Simulation summary

With r²SCAN, we obtain for MgIn2As2 (P63/mmc) a normalized first moment of the occupied As 4p projected density of states about EF of -2.91 eV.
With r2SCAN+rVV10, we obtain for Bi3SnBa2 (Pnma) a normalized first moment of the occupied Bi 6s projected density of states about EF of -10.77 eV, a number of electrons in occupied 6p states per Bi atom of 3.9 and a normalized first moment of the occupied Bi 6p projected density of states about EF of -2.21 eV.